Calculated properties

SnSr2 (space group Pnma)
functional: r2SCAN+rVV10
magnetic moment: 0.00 μB/atom

CrLaSb3(010) (space group Pbcm)
functional: r2SCAN+rVV10
specific surface energy: 0.92 J/m^2